[DFT-HSE06] MgY2Ga2 (P4/mbm, #127), neutral Mg vacancy, supercell size: 30 atoms, reference: pure elements (remark: doubtful: it includes the strain energy of another functional's geometry): energy of formation = 2.14 eV
[SevenNet-l3i5 (machine-learned potential)] Ca5Ir3O12 (P-62m, #189): compression modulus = 108 GPa
[DFT-r2SCAN] PuCoAl (P-62m, #189), W replacing Pu, 1 out of 9 (remark: doubtful): density of states within about 0.4 eV of the Fermi energy = 1.130 states/eV per atom, DOS spin polarization near E_F = 47.09 %, total magnetic moment per cell = 33.98 μ_B, maximum local spin moment = 4.934 μ_B
[DFT-HSE06] Co2Sn3 (P63/mmc), (0001) surface, 18.9 Å film: WF = 4.29 eV
[DFT-HSE06] Sc2SbSe (P-6m2, #187), Bi replacing Sb, 1 out of 12: substitutional energy = 0.69 eV
[vdW-DF2] Ba3NiO4 (R-3c, #167): maximum local spin moment = 1.241 μ_B
[MACE-MPA-0 (machine-learned potential)] FeCo3Ni3 (R3m, #160) (remark: without LO-TO splitting): highest phonon wavenumber at q = 0 (without LO–TO splitting) = 260 cm⁻¹
[r2SCAN+rVV10] Ti2Rh (I4/mmm, #139): density of states within about 0.4 eV of the Fermi energy = 0.547 states/eV per atom
[PET-OMat-S (machine-learned potential)] Ni3Sb2As2 (P21/c): lowest optical-branch frequency at the BZ center (negative for an imaginary mode) = 63.77 cm⁻¹
[r2SCAN+D4] Ga4Al3Sb7 (R3, #146), neutral Al vacancy, supercell size: 28 atoms, reference: pure elements: energy of formation = 2.83 eV
[PET-OMat-S (machine-learned potential)] HfIrCoAl (F-43m, #216): compression modulus = 188 GPa
[DFT (LDA)] Zr7As4 (P-1, #2): density of states within about 0.4 eV of the Fermi energy = 0.715 states/eV per atom
[PBEsol+DMFT] TiAl2 (Cmmm): largest paramagnetic-state d-shell local moment at long times = 0.132 μ_B, largest instantaneous d-shell moment m_inst = 1.650 μ_B
[PET-OMAD-S (machine-learned potential)] Ti3Pd7 (C2/m, #12): compression modulus = 182 GPa
[DFT-r2SCAN] (11-20)-oriented CoPt3 surface (R-3m, #166), 4.1 Å slab: average nearest-neighbor distance = 2.544 Å, geometric slab thickness excluding atomic radii = 2.607 Å, closest atom–atom distance = 2.312 Å
[DFT-r2SCAN] TaRhZn2 (P4mm, #99), neutral Zn-on-Rh antisite defect, supercell size: 32 atoms, reference: pure elements: energy of formation = 1.45 eV